Relaxed structures from a DFT study of Ti substituting for Al at the coincidence interface of RuAl(110) with Ti-terminated TiN(111)

They can include metastable forms and reference structures, such as a clean host or a free molecule. Learned potentials proposed many of the starting structures, and made any amorphous part.

A periodic cell (Al77N63Ru78Ti85), relaxed in r2SCAN with the first 68 atoms held:
303
Lattice="-2.9827 8.4365 0 -17.8964 -4.2182 0 0.049 0.2962 22.4024" pbc="T T T"
N -12.57 -0.913 18.349
N -15.535 -0.338 18.343
N -14.607 4.693 18.337
N -14.542 -3.151 18.364
N -17.485 -2.55 18.403
N -9.612 -1.518 18.416
N -18.515 0.248 18.357
N -7.617 0.705 18.439
N -10.617 1.309 18.4
N -13.598 1.882 18.378
N -16.556 2.457 18.387
N -19.497 3.048 18.406
N -8.658 3.514 18.415
N -11.647 4.104 18.364
N -3.623 5.074 18.389
N -6.622 5.694 18.447
N -4.571 7.875 18.431
N -4.587 0.071 18.464
N -2.596 2.283 18.455
N -5.631 2.909 18.454
N -9.627 6.313 18.472
Ti -12.896 -2.577 19.523
Ti -15.791 -1.997 19.533
Ti -11.995 2.434 19.497
Ti -0.883 2.808 19.515
Ti -14.958 3.036 19.514
Ti -12.997 5.222 19.54
Ti -4.922 6.165 19.546
Ti -7.98 -0.923 19.558
Ti -10.929 -0.317 19.562
Ti -13.887 0.222 19.587
Ti -2.849 0.608 19.623
Ti -16.855 0.752 19.596
Ti -5.904 1.201 19.615
Ti -8.972 1.828 19.593
Ti -3.946 3.429 19.582
Ti -17.883 3.623 19.553
Ti -7.011 4.033 19.61
Ti -10.038 4.619 19.611
Ti -1.94 5.539 19.564
Ti -7.95 6.827 19.589
Ti -2.895 8.449 19.572
Ru -15.34 4.634 21.64
Ru -18.453 4.808 21.649
Ru -12.335 0.42 21.672
Ru -9.36 0.365 21.673
Ru -15.378 0.53 21.69
Ru -18.414 0.641 21.697
Ru -0.652 0.641 21.748
Ru -12.19 4.625 21.726
Ru -3.452 4.836 21.716
Ru -6.486 0.363 21.788
Ru -9.165 4.659 21.817
Ru -6.302 4.822 21.774
Al -10.859 -1.746 21.929
Al -13.932 -1.593 21.899
Al -17.003 -1.483 21.92
Ru -3.638 0.549 21.852
Al -13.752 2.548 21.922
Al -10.732 2.527 21.921
Al -16.845 2.63 21.941
Al -7.798 2.546 21.99
Al -4.996 2.647 22.024
Al -2.088 2.718 21.974
Al -19.919 2.755 21.967
Al -10.791 6.669 22.092
Al -4.99 6.977 22.1
Al -7.888 6.814 22.215
Al -16.955 -3.951 1.533
Ru -15.448 -1.879 1.533
Ru -12.428 -1.934 1.52
Al -16.936 0.247 1.505
Al -13.912 0.189 1.49
Al -10.91 0.158 1.509
Ru -15.4 2.309 1.54
Al -16.919 4.435 1.487
Al -13.89 4.381 1.505
Al -2.033 4.485 1.542
Ru -9.431 -1.961 1.597
Ru -18.444 -1.839 1.586
Al -7.957 0.176 1.604
Al -2.045 0.271 1.622
Ru -12.386 2.273 1.555
Ru -9.416 2.28 1.599
Ru -6.464 2.313 1.644
Ru -18.427 2.363 1.56
Ru -3.512 2.356 1.632
Al -10.887 4.367 1.602
Al -4.967 4.453 1.622
Ru -3.508 6.601 1.638
Al -5.017 0.219 1.677
Al -7.904 4.406 1.665
Ru -9.441 6.494 1.731
Ru -6.457 6.568 1.733
Al -13.925 -1.902 3.643
Ru -18.421 0.226 3.643
Ru -15.425 0.209 3.606
Ru -12.424 0.199 3.611
Ru -18.406 4.44 3.632
Ru -15.419 4.418 3.617
Al -16.922 -1.889 3.678
Al -10.954 -1.913 3.663
Ru -9.447 0.194 3.674
Ru -6.477 0.203 3.749
Ru -0.511 0.232 3.693
Al -19.895 2.337 3.722
Al -16.919 2.323 3.659
Al -13.92 2.31 3.657
Al -10.927 2.308 3.705
Al -2.01 2.333 3.74
Ru -12.432 4.41 3.669
Ru -9.443 4.417 3.738
Ru -3.488 4.447 3.709
Ru -3.492 0.227 3.75
Al -7.956 2.315 3.76
Al -4.982 2.326 3.78
Ru -6.455 4.432 3.751
Al -10.958 6.525 3.765
Al -7.941 6.539 3.816
Al -4.967 6.551 3.809
Al -16.925 0.198 5.702
Al -13.93 0.214 5.676
Al -10.943 0.233 5.728
Al -16.908 4.424 5.733
Al -13.943 4.434 5.748
Ru -18.396 -1.919 5.82
Ru -15.413 -1.91 5.759
Ru -12.429 -1.89 5.764
Ru -9.478 -1.879 5.814
Al -7.97 0.226 5.828
Al -1.986 0.202 5.835
Ru -18.4 2.303 5.803
Ru -15.436 2.316 5.758
Ru -12.45 2.343 5.778
Ru -9.459 2.345 5.85
Al -19.878 4.418 5.771
Al -1.993 4.413 5.79
Al -10.963 4.452 5.815
Al -4.971 0.221 5.863
Ru -6.474 2.325 5.895
Ru -3.481 2.312 5.879
Al -7.965 4.437 5.855
Al -4.971 4.425 5.853
Ru -6.466 6.539 5.907
Ru -3.467 6.524 5.868
Ru -9.452 6.557 5.872
Al -13.891 -1.907 7.834
Ru -15.434 0.178 7.772
Ru -12.449 0.256 7.779
Al -13.998 2.331 7.848
Al -16.862 -1.96 7.891
Al -10.95 -1.858 7.906
Ru -18.38 0.148 7.875
Ru -0.462 0.152 7.925
Ru -9.488 0.293 7.908
Al -16.921 2.295 7.891
Al -11.019 2.389 7.914
Ru -18.377 4.393 7.879
Ru -15.424 4.438 7.868
Ru -12.49 4.462 7.918
Ti -10.969 6.596 7.944
Ru -3.461 0.19 7.981
Ru -6.465 0.26 7.987
Al -19.854 2.267 7.971
Al -4.956 2.329 8.024
Al -1.953 2.263 7.98
Al -7.986 2.363 8.011
Ru -6.489 4.442 7.972
Ru -3.458 4.393 7.953
Ru -9.495 4.46 7.966
Al -4.951 6.504 8.009
Al -7.982 6.557 8.021
Al -13.956 0.23 9.699
Al -16.851 0.065 9.819
Al -11.059 0.379 9.828
Al -19.751 4.325 9.941
Al -1.918 4.29 9.95
Al -16.843 4.398 9.89
Al -14.048 4.5 9.935
Al -1.853 0.091 9.996
Al -4.917 0.2 10.025
Al -7.998 0.345 9.982
Al -4.997 4.416 9.975
Al -11.113 4.52 10.001
Al -8.079 4.49 10.001
Ru -15.219 -1.943 10.061
Ru -12.371 -1.753 10.124
Ru -15.539 2.223 10.144
Ru -12.68 2.387 10.097
Ru -18.207 -2.035 10.167
Ru -9.515 -1.754 10.244
Ru -18.385 2.209 10.198
Ru -9.654 2.416 10.184
Ru -3.424 6.402 10.219
Ru -6.461 6.515 10.23
Ru -3.387 2.241 10.268
Ru -6.498 2.405 10.272
Ru -9.492 6.618 10.252
Ti -12.948 -2.585 12.299
Ti -16.005 -1.99 12.292
Ti -13.886 0.228 12.324
Ti -11.795 2.437 12.302
Ti -1.043 2.825 12.344
Ti -14.825 3.019 12.308
Ti -17.892 3.626 12.333
Ti -12.862 5.221 12.327
Ti -2 5.736 12.35
Ti -4.982 6.302 12.321
Ti -7.944 6.834 12.34
Ti -7.922 -1.062 12.356
Ti -10.873 -0.455 12.36
Ti -3.061 0.616 12.383
Ti -16.914 0.891 12.369
Ti -5.954 1.194 12.391
Ti -8.836 1.833 12.371
Ti -3.952 3.432 12.363
Ti -6.879 4.02 12.406
Ti -9.842 4.624 12.42
Ti -3.059 8.465 12.4
N -12.209 0.742 13.443
N -11.236 -2.086 13.476
N -14.266 -1.452 13.45
N -17.265 -0.82 13.484
N -9.24 0.137 13.498
N -1.369 1.169 13.513
N -15.214 1.36 13.469
N -18.214 1.981 13.526
N -10.187 2.951 13.549
N -13.177 3.538 13.5
N -2.338 4.008 13.509
N -16.206 4.145 13.461
N -5.28 4.597 13.529
N -19.241 4.772 13.46
N -8.237 5.174 13.541
N -11.218 5.747 13.516
N -6.284 -0.469 13.569
N -4.31 1.77 13.552
N -7.228 2.363 13.577
N -3.322 6.807 13.559
N -6.302 7.392 13.575
Ti -14.586 -3.135 14.643
Ti -17.563 -2.521 14.687
Ti -9.573 -1.546 14.702
Ti -12.573 -0.933 14.674
Ti -15.572 -0.322 14.668
Ti -18.567 0.301 14.702
Ti -7.611 0.677 14.744
Ti -10.567 1.275 14.691
Ti -13.539 1.862 14.657
Ti -2.642 2.297 14.723
Ti -16.533 2.49 14.678
Ti -19.524 3.115 14.707
Ti -11.564 4.093 14.726
Ti -14.567 4.699 14.674
Ti -3.639 5.134 14.717
Ti -6.613 5.709 14.729
Ti -9.576 6.296 14.735
Ti -4.632 7.931 14.749
Ti -4.642 0.085 14.771
Ti -5.605 2.893 14.76
Ti -8.572 3.498 14.767
N -12.906 -2.606 15.907
N -15.883 -2.005 15.922
N -10.92 -0.391 15.934
N -13.901 0.206 15.909
N -16.879 0.806 15.927
N -11.911 2.413 15.934
N -14.894 3.012 15.915
N -17.873 3.625 15.932
N -12.909 5.235 15.936
N -7.934 -0.99 15.981
N -2.97 0.624 15.994
N -5.948 1.225 16.009
N -8.927 1.82 15.979
N -0.976 2.822 15.955
N -3.963 3.431 15.984
N -6.942 4.042 16
N -9.925 4.641 15.982
N -1.97 5.637 15.958
N -4.956 6.249 15.989
N -7.934 6.849 16.007
N -2.964 8.452 15.96
Ti -14.213 -1.466 17.144
Ti -13.266 3.557 17.15
Ti -11.24 -2.057 17.172
Ti -17.206 -0.876 17.167
Ti -6.282 -0.45 17.242
Ti -9.281 0.164 17.215
Ti -12.26 0.759 17.183
Ti -1.29 1.14 17.229
Ti -15.221 1.345 17.19
Ti -18.197 1.922 17.198
Ti -7.27 2.356 17.241
Ti -10.272 2.962 17.19
Ti -2.313 3.941 17.208
Ti -16.231 4.162 17.155
Ti -5.303 4.564 17.238
Ti -19.194 4.759 17.194
Ti -11.268 5.78 17.224
Ti -3.269 6.755 17.213
Ti -6.265 7.378 17.248
Ti -4.268 1.754 17.272
Ti -8.296 5.193 17.259

A periodic cell (Al77N63Ru78Ti85), relaxed in r2SCAN with the first 68 atoms held:
303
Lattice="-2.9827 8.4365 0 -17.8964 -4.2182 0 0.049 0.2962 22.4024" pbc="T T T"
N -12.57 -0.913 18.349
N -15.535 -0.338 18.343
N -14.607 4.693 18.337
N -14.542 -3.151 18.364
N -17.485 -2.55 18.403
N -9.612 -1.518 18.416
N -18.515 0.248 18.357
N -7.617 0.705 18.439
N -10.617 1.309 18.4
N -13.598 1.882 18.378
N -16.556 2.457 18.387
N -19.497 3.048 18.406
N -8.658 3.514 18.415
N -11.647 4.104 18.364
N -3.623 5.074 18.389
N -6.622 5.694 18.447
N -4.571 7.875 18.431
N -4.587 0.071 18.464
N -2.596 2.283 18.455
N -5.631 2.909 18.454
N -9.627 6.313 18.472
Ti -12.896 -2.577 19.523
Ti -15.791 -1.997 19.533
Ti -11.995 2.434 19.497
Ti -0.883 2.808 19.515
Ti -14.958 3.036 19.514
Ti -12.997 5.222 19.54
Ti -4.922 6.165 19.546
Ti -7.98 -0.923 19.558
Ti -10.929 -0.317 19.562
Ti -13.887 0.222 19.587
Ti -2.849 0.608 19.623
Ti -16.855 0.752 19.596
Ti -5.904 1.201 19.615
Ti -8.972 1.828 19.593
Ti -3.946 3.429 19.582
Ti -17.883 3.623 19.553
Ti -7.011 4.033 19.61
Ti -10.038 4.619 19.611
Ti -1.94 5.539 19.564
Ti -7.95 6.827 19.589
Ti -2.895 8.449 19.572
Ru -15.34 4.634 21.64
Ru -18.453 4.808 21.649
Ru -12.335 0.42 21.672
Ru -9.36 0.365 21.673
Ru -15.378 0.53 21.69
Ru -18.414 0.641 21.697
Ru -0.652 0.641 21.748
Ru -12.19 4.625 21.726
Ru -3.452 4.836 21.716
Ru -6.486 0.363 21.788
Ru -9.165 4.659 21.817
Ru -6.302 4.822 21.774
Al -10.859 -1.746 21.929
Al -13.932 -1.593 21.899
Al -17.003 -1.483 21.92
Ru -3.638 0.549 21.852
Al -13.752 2.548 21.922
Al -10.732 2.527 21.921
Al -16.845 2.63 21.941
Al -7.798 2.546 21.99
Al -4.996 2.647 22.024
Al -2.088 2.718 21.974
Al -19.919 2.755 21.967
Al -10.791 6.669 22.092
Al -4.99 6.977 22.1
Al -7.888 6.814 22.215
Al -16.952 -3.952 1.534
Ru -15.446 -1.879 1.534
Ru -12.424 -1.936 1.526
Al -16.935 0.247 1.505
Al -13.909 0.187 1.492
Al -10.908 0.155 1.507
Ru -15.398 2.308 1.541
Al -16.918 4.435 1.488
Al -13.888 4.38 1.504
Al -2.031 4.483 1.543
Ru -9.429 -1.963 1.601
Ru -18.44 -1.841 1.581
Al -7.958 0.175 1.601
Al -2.044 0.268 1.624
Ru -12.385 2.271 1.555
Ru -9.418 2.278 1.593
Ru -6.463 2.311 1.641
Ru -18.425 2.362 1.56
Ru -3.51 2.355 1.628
Al -10.887 4.366 1.599
Al -4.966 4.453 1.624
Ru -3.508 6.6 1.637
Al -5.017 0.219 1.678
Al -7.902 4.406 1.663
Ru -9.441 6.493 1.734
Ru -6.46 6.566 1.739
Al -13.924 -1.905 3.644
Ru -18.416 0.226 3.643
Ru -15.423 0.208 3.606
Ru -12.419 0.194 3.613
Ru -18.403 4.439 3.633
Ru -15.413 4.418 3.618
Al -16.921 -1.891 3.678
Al -10.936 -1.916 3.682
Ru -9.445 0.191 3.671
Ru -6.476 0.206 3.748
Ru -0.507 0.23 3.692
Al -19.894 2.335 3.723
Al -16.917 2.323 3.659
Al -13.917 2.306 3.657
Al -10.924 2.305 3.705
Al -7.97 2.311 3.739
Al -1.994 2.332 3.719
Ru -12.429 4.404 3.665
Ru -9.442 4.415 3.731
Ru -3.487 4.443 3.712
Ru -3.492 0.225 3.754
Al -4.978 2.326 3.762
Ru -6.456 4.43 3.754
Al -10.954 6.524 3.779
Al -7.956 6.537 3.836
Al -4.964 6.551 3.808
Al -16.922 0.194 5.705
Al -13.928 0.208 5.674
Al -10.929 0.224 5.731
Al -16.904 4.42 5.733
Al -13.932 4.432 5.749
Ru -18.395 -1.922 5.821
Ru -15.408 -1.914 5.759
Ru -12.425 -1.894 5.764
Ru -9.462 -1.886 5.835
Al -7.973 0.22 5.824
Al -1.975 0.193 5.835
Ru -18.395 2.301 5.803
Ru -15.43 2.313 5.76
Ru -12.445 2.332 5.777
Ru -9.453 2.342 5.847
Al -19.877 4.413 5.774
Al -10.959 4.442 5.807
Al -1.985 4.414 5.789
Al -4.977 0.216 5.869
Ru -6.487 2.329 5.865
Ru -3.466 2.307 5.853
Al -7.975 4.447 5.854
Al -4.968 4.42 5.857
Ru -6.462 6.538 5.908
Ru -3.465 6.517 5.869
Ru -9.466 6.557 5.898
Al -13.883 -1.908 7.834
Ru -15.424 0.179 7.772
Ru -12.444 0.252 7.775
Al -13.984 2.338 7.848
Al -16.855 -1.959 7.892
Al -10.943 -1.864 7.908
Ru -18.378 0.143 7.877
Ru -0.458 0.152 7.931
Ru -9.47 0.276 7.907
Al -16.917 2.292 7.891
Al -11.002 2.381 7.912
Ru -18.369 4.395 7.881
Ru -15.421 4.434 7.866
Ru -12.474 4.463 7.912
Ru -6.492 0.234 7.991
Ru -3.447 0.174 7.985
Al -19.842 2.274 7.969
Ti -4.971 2.313 7.958
Al -1.954 2.258 7.979
Al -7.99 2.373 8.005
Ru -3.447 4.396 7.961
Ru -9.501 4.475 7.959
Ru -6.496 4.459 7.978
Al -4.937 6.498 8.009
Al -10.989 6.578 8
Al -7.989 6.566 8.023
Al -13.945 0.226 9.698
Al -16.843 0.063 9.817
Al -11.042 0.372 9.816
Al -19.745 4.325 9.943
Al -16.834 4.395 9.892
Al -14.035 4.495 9.923
Al -1.842 0.087 10.008
Al -4.92 0.21 10.023
Al -8.007 0.357 9.992
Al -1.905 4.288 9.958
Al -4.996 4.409 9.982
Al -11.106 4.515 9.994
Al -8.094 4.501 10.002
Ru -15.209 -1.945 10.063
Ru -12.363 -1.758 10.125
Ru -15.531 2.218 10.142
Ru -12.671 2.38 10.096
Ru -18.2 -2.035 10.171
Ru -9.492 -1.76 10.239
Ru -18.379 2.209 10.198
Ru -9.649 2.418 10.188
Ru -3.418 6.397 10.219
Ru -6.459 6.516 10.223
Ru -9.505 6.63 10.242
Ru -3.364 2.236 10.276
Ru -6.521 2.415 10.284
Ti -12.952 -2.582 12.3
Ti -16.007 -1.989 12.292
Ti -13.888 0.23 12.324
Ti -11.8 2.438 12.304
Ti -1.043 2.824 12.348
Ti -14.827 3.023 12.305
Ti -17.894 3.628 12.333
Ti -12.867 5.229 12.321
Ti -4.984 6.302 12.32
Ti -7.949 6.834 12.328
Ti -7.925 -1.064 12.353
Ti -10.875 -0.455 12.356
Ti -3.062 0.614 12.387
Ti -16.917 0.892 12.367
Ti -5.954 1.196 12.399
Ti -8.841 1.834 12.379
Ti -3.952 3.432 12.371
Ti -6.879 4.021 12.408
Ti -9.844 4.623 12.419
Ti -2.001 5.735 12.351
Ti -3.058 8.465 12.404
N -12.211 0.743 13.441
N -11.238 -2.084 13.475
N -14.268 -1.45 13.451
N -17.266 -0.819 13.486
N -9.242 0.137 13.499
N -1.369 1.169 13.516
N -15.216 1.362 13.468
N -18.215 1.982 13.526
N -13.18 3.541 13.498
N -2.339 4.008 13.512
N -16.207 4.147 13.46
N -5.28 4.598 13.53
N -19.242 4.774 13.462
N -8.24 5.174 13.539
N -11.22 5.747 13.514
N -6.285 -0.47 13.566
N -4.311 1.77 13.555
N -7.229 2.364 13.579
N -10.19 2.953 13.551
N -3.323 6.807 13.56
N -6.303 7.392 13.574
Ti -14.587 -3.134 14.643
Ti -17.564 -2.521 14.689
Ti -9.574 -1.544 14.7
Ti -12.573 -0.93 14.673
Ti -15.573 -0.321 14.668
Ti -18.568 0.301 14.702
Ti -7.614 0.677 14.744
Ti -10.57 1.276 14.691
Ti -13.542 1.863 14.656
Ti -2.644 2.297 14.725
Ti -16.534 2.492 14.677
Ti -19.524 3.115 14.708
Ti -11.566 4.094 14.724
Ti -14.567 4.701 14.672
Ti -3.64 5.135 14.719
Ti -6.616 5.711 14.727
Ti -9.577 6.297 14.734
Ti -4.642 0.085 14.772
Ti -5.607 2.893 14.764
Ti -8.572 3.498 14.767
Ti -4.632 7.931 14.75
N -12.906 -2.605 15.907
N -15.883 -2.004 15.922
N -10.921 -0.391 15.934
N -13.902 0.207 15.909
N -16.88 0.807 15.927
N -11.912 2.414 15.934
N -14.894 3.014 15.915
N -17.873 3.626 15.932
N -12.91 5.236 15.936
N -7.934 -0.99 15.98
N -2.971 0.623 15.995
N -5.949 1.224 16.009
N -8.929 1.82 15.979
N -0.976 2.823 15.956
N -3.963 3.431 15.985
N -6.944 4.043 16.001
N -9.926 4.642 15.981
N -1.97 5.638 15.959
N -4.957 6.249 15.989
N -7.935 6.849 16.006
N -2.964 8.451 15.961
Ti -14.213 -1.465 17.144
Ti -13.266 3.557 17.149
Ti -11.241 -2.057 17.171
Ti -17.205 -0.875 17.168
Ti -6.282 -0.45 17.242
Ti -9.281 0.164 17.214
Ti -12.261 0.759 17.183
Ti -1.291 1.14 17.229
Ti -15.222 1.345 17.19
Ti -18.197 1.922 17.198
Ti -7.271 2.356 17.242
Ti -10.273 2.962 17.19
Ti -2.312 3.941 17.209
Ti -16.231 4.163 17.155
Ti -5.304 4.565 17.238
Ti -19.194 4.759 17.194
Ti -11.269 5.78 17.224
Ti -3.269 6.755 17.214
Ti -6.265 7.377 17.247
Ti -4.267 1.754 17.272
Ti -8.296 5.193 17.259

A periodic cell (Al77N63Ru78Ti85), relaxed in r2SCAN with the first 68 atoms held:
303
Lattice="-2.9827 8.4365 0 -17.8964 -4.2182 0 0.049 0.2962 22.4024" pbc="T T T"
N -12.57 -0.913 18.349
N -15.535 -0.338 18.343
N -14.607 4.693 18.337
N -14.542 -3.151 18.364
N -17.485 -2.55 18.403
N -9.612 -1.518 18.416
N -18.515 0.248 18.357
N -7.617 0.705 18.439
N -10.617 1.309 18.4
N -13.598 1.882 18.378
N -16.556 2.457 18.387
N -19.497 3.048 18.406
N -8.658 3.514 18.415
N -11.647 4.104 18.364
N -3.623 5.074 18.389
N -6.622 5.694 18.447
N -4.571 7.875 18.431
N -4.587 0.071 18.464
N -2.596 2.283 18.455
N -5.631 2.909 18.454
N -9.627 6.313 18.472
Ti -12.896 -2.577 19.523
Ti -15.791 -1.997 19.533
Ti -11.995 2.434 19.497
Ti -0.883 2.808 19.515
Ti -14.958 3.036 19.514
Ti -12.997 5.222 19.54
Ti -4.922 6.165 19.546
Ti -7.98 -0.923 19.558
Ti -10.929 -0.317 19.562
Ti -13.887 0.222 19.587
Ti -2.849 0.608 19.623
Ti -16.855 0.752 19.596
Ti -5.904 1.201 19.615
Ti -8.972 1.828 19.593
Ti -3.946 3.429 19.582
Ti -17.883 3.623 19.553
Ti -7.011 4.033 19.61
Ti -10.038 4.619 19.611
Ti -1.94 5.539 19.564
Ti -7.95 6.827 19.589
Ti -2.895 8.449 19.572
Ru -15.34 4.634 21.64
Ru -18.453 4.808 21.649
Ru -12.335 0.42 21.672
Ru -9.36 0.365 21.673
Ru -15.378 0.53 21.69
Ru -18.414 0.641 21.697
Ru -0.652 0.641 21.748
Ru -12.19 4.625 21.726
Ru -3.452 4.836 21.716
Ru -6.486 0.363 21.788
Ru -9.165 4.659 21.817
Ru -6.302 4.822 21.774
Al -10.859 -1.746 21.929
Al -13.932 -1.593 21.899
Al -17.003 -1.483 21.92
Ru -3.638 0.549 21.852
Al -13.752 2.548 21.922
Al -10.732 2.527 21.921
Al -16.845 2.63 21.941
Al -7.798 2.546 21.99
Al -4.996 2.647 22.024
Al -2.088 2.718 21.974
Al -19.919 2.755 21.967
Al -10.791 6.669 22.092
Al -4.99 6.977 22.1
Al -7.888 6.814 22.215
Al -16.952 -3.953 1.533
Ru -15.443 -1.88 1.528
Ru -12.423 -1.935 1.526
Al -16.936 0.245 1.507
Al -13.908 0.188 1.491
Al -10.907 0.156 1.509
Ru -15.398 2.308 1.54
Al -16.915 4.434 1.487
Al -13.889 4.38 1.504
Al -2.03 4.483 1.546
Ru -9.429 -1.963 1.601
Ru -18.442 -1.841 1.582
Al -7.958 0.173 1.6
Al -2.046 0.268 1.625
Ru -12.384 2.271 1.555
Ru -9.415 2.277 1.599
Ru -6.466 2.311 1.639
Ru -18.425 2.362 1.56
Ru -3.512 2.355 1.628
Al -10.884 4.365 1.598
Al -4.966 4.453 1.623
Ru -3.508 6.599 1.637
Al -5.017 0.218 1.676
Al -7.903 4.406 1.663
Ru -9.441 6.492 1.734
Ru -6.46 6.566 1.739
Al -13.924 -1.905 3.644
Ru -18.419 0.22 3.65
Ru -15.42 0.209 3.604
Ru -12.419 0.194 3.613
Ru -18.401 4.436 3.63
Ru -15.413 4.417 3.619
Al -16.905 -1.891 3.659
Al -10.936 -1.916 3.682
Ru -9.442 0.192 3.673
Ru -6.479 0.201 3.743
Ru -0.506 0.231 3.693
Al -19.893 2.334 3.722
Al -16.917 2.319 3.66
Al -13.917 2.306 3.657
Al -10.924 2.305 3.705
Al -2.008 2.33 3.725
Ru -12.429 4.404 3.664
Ru -9.441 4.412 3.733
Ru -3.487 4.441 3.714
Ru -3.494 0.225 3.754
Al -7.953 2.313 3.761
Al -4.995 2.324 3.758
Ru -6.456 4.433 3.751
Al -10.955 6.522 3.778
Al -7.956 6.537 3.837
Al -4.963 6.55 3.808
Al -16.915 0.196 5.703
Al -13.929 0.206 5.675
Al -10.93 0.222 5.73
Al -16.906 4.417 5.735
Al -13.931 4.431 5.748
Ru -18.378 -1.926 5.797
Ru -15.411 -1.916 5.76
Ru -12.424 -1.896 5.764
Ru -9.459 -1.885 5.836
Al -7.964 0.224 5.828
Al -1.98 0.198 5.832
Ru -18.396 2.292 5.806
Ru -15.427 2.312 5.759
Ru -12.444 2.331 5.777
Ru -9.456 2.341 5.845
Al -19.866 4.406 5.769
Al -10.961 4.439 5.804
Al -1.99 4.402 5.803
Al -4.989 0.209 5.864
Ru -6.47 2.329 5.893
Ru -3.496 2.305 5.854
Al -7.967 4.44 5.854
Al -4.973 4.429 5.855
Ru -9.469 6.549 5.896
Ru -6.463 6.543 5.907
Ru -3.466 6.52 5.871
Al -13.883 -1.912 7.836
Ru -15.424 0.174 7.774
Ru -12.443 0.25 7.775
Al -13.981 2.338 7.847
Al -16.858 -1.963 7.892
Al -10.941 -1.865 7.909
Ru -0.447 0.138 7.929
Ru -18.359 0.157 7.889
Ru -9.471 0.271 7.907
Al -16.903 2.304 7.89
Ti -1.958 2.26 7.922
Al -11.002 2.377 7.91
Ru -18.374 4.389 7.884
Ru -15.417 4.437 7.867
Ru -12.468 4.467 7.91
Ru -6.475 0.248 7.987
Ru -3.469 0.178 7.982
Al -19.84 2.256 7.972
Al -4.965 2.319 8.021
Al -7.998 2.366 8.008
Ru -6.489 4.439 7.973
Ru -3.469 4.406 7.962
Ru -9.505 4.469 7.956
Al -7.99 6.547 8.02
Al -4.962 6.508 8.009
Al -10.975 6.59 8.002
Al -13.943 0.222 9.697
Al -16.826 0.059 9.831
Al -11.042 0.37 9.817
Al -16.832 4.389 9.892
Al -14.03 4.494 9.923
Al -1.848 0.098 10.001
Al -4.93 0.202 10.027
Al -7.993 0.355 9.983
Al -19.74 4.316 9.954
Al -1.916 4.282 9.958
Al -5.004 4.419 9.983
Al -11.106 4.514 9.994
Al -8.087 4.494 9.992
Ru -15.206 -1.953 10.067
Ru -12.36 -1.761 10.124
Ru -15.525 2.219 10.141
Ru -12.668 2.378 10.094
Ru -18.186 -2.036 10.181
Ru -9.489 -1.756 10.24
Ru -18.377 2.197 10.197
Ru -9.649 2.415 10.186
Ru -3.422 6.4 10.215
Ru -6.463 6.518 10.225
Ru -9.503 6.621 10.243
Ru -3.41 2.245 10.273
Ru -6.499 2.413 10.276
Ti -12.953 -2.581 12.3
Ti -16.003 -1.987 12.298
Ti -13.889 0.231 12.323
Ti -11.799 2.438 12.303
Ti -14.827 3.025 12.306
Ti -17.894 3.631 12.336
Ti -12.866 5.229 12.321
Ti -2.001 5.737 12.349
Ti -4.981 6.306 12.32
Ti -7.95 6.833 12.329
Ti -7.925 -1.064 12.352
Ti -10.875 -0.455 12.356
Ti -3.062 0.615 12.386
Ti -16.917 0.892 12.371
Ti -5.956 1.197 12.397
Ti -8.838 1.834 12.374
Ti -1.045 2.829 12.353
Ti -3.952 3.436 12.368
Ti -6.879 4.02 12.402
Ti -9.843 4.622 12.417
Ti -3.061 8.47 12.406
N -12.211 0.743 13.441
N -16.26 -3.661 13.464
N -11.238 -2.084 13.475
N -14.269 -1.449 13.453
N -17.267 -0.818 13.488
N -9.242 0.137 13.497
N -1.37 1.172 13.517
N -15.216 1.363 13.468
N -18.215 1.983 13.527
N -10.19 2.952 13.549
N -13.179 3.542 13.497
N -2.339 4.011 13.512
N -16.208 4.148 13.46
N -5.281 4.6 13.529
N -8.239 5.173 13.538
N -11.22 5.747 13.514
N -6.284 -0.469 13.566
N -4.311 1.771 13.553
N -7.23 2.364 13.579
N -3.323 6.809 13.559
N -6.303 7.392 13.573
Ti -14.587 -3.134 14.645
Ti -17.564 -2.519 14.691
Ti -9.574 -1.544 14.7
Ti -12.574 -0.93 14.673
Ti -15.573 -0.32 14.669
Ti -18.568 0.304 14.704
Ti -7.614 0.677 14.744
Ti -10.568 1.276 14.69
Ti -13.541 1.863 14.656
Ti -2.645 2.296 14.726
Ti -16.533 2.493 14.678
Ti -19.526 3.116 14.709
Ti -11.566 4.094 14.723
Ti -14.567 4.701 14.672
Ti -3.64 5.136 14.718
Ti -6.616 5.711 14.726
Ti -9.577 6.297 14.732
Ti -4.633 7.932 14.75
Ti -4.641 0.085 14.772
Ti -5.606 2.893 14.761
Ti -8.572 3.499 14.766
N -12.906 -2.605 15.907
N -15.883 -2.003 15.923
N -10.921 -0.39 15.934
N -13.902 0.208 15.909
N -16.88 0.808 15.928
N -11.912 2.414 15.933
N -14.894 3.014 15.915
N -17.874 3.626 15.932
N -12.909 5.236 15.936
N -7.934 -0.99 15.98
N -2.972 0.624 15.995
N -5.949 1.225 16.008
N -8.928 1.82 15.978
N -0.977 2.824 15.957
N -3.964 3.431 15.984
N -6.943 4.042 16
N -9.926 4.642 15.981
N -1.971 5.638 15.959
N -4.957 6.249 15.989
N -7.936 6.849 16.006
N -2.964 8.452 15.962
Ti -14.213 -1.465 17.144
Ti -13.266 3.558 17.148
Ti -11.241 -2.057 17.171
Ti -17.206 -0.875 17.169
Ti -6.282 -0.45 17.241
Ti -9.281 0.164 17.214
Ti -12.26 0.759 17.183
Ti -1.291 1.14 17.229
Ti -15.221 1.345 17.189
Ti -18.197 1.922 17.198
Ti -7.271 2.356 17.241
Ti -10.272 2.962 17.19
Ti -2.313 3.942 17.208
Ti -16.23 4.163 17.156
Ti -5.304 4.565 17.238
Ti -19.193 4.759 17.194
Ti -11.268 5.78 17.224
Ti -3.27 6.755 17.214
Ti -6.265 7.377 17.247
Ti -4.268 1.754 17.273
Ti -8.296 5.193 17.258
